{"compound": "Au₂Al", "system": "(110) slab, approx. thickness 8 Å, Mg instead of the outermost Al", "method": "vdW-DF3-opt2", "remark": "doubtful", "work function φ [eV]": 4.42}
{"compound": "(112̄0) SrMgPd₂ surface", "space_group": "R3̄m, rhombohedral", "system": "d_slab = 13.5 Å", "method": "r²SCAN", "work function φ [eV]": 3.46}
{"compound": "(110) IrRhZnGa surface", "space_group": "F4̄3m, cubic", "system": "d_slab = 4.2 Å", "method": "PBEsol", "work function φ [eV]": 4.96}
{"compound": "(110) LiTaRuSi surface", "space_group": "F4̄3m, cubic", "system": "d_slab = 6.4 Å", "method": "PBEsol", "work function φ [eV]": 3.72}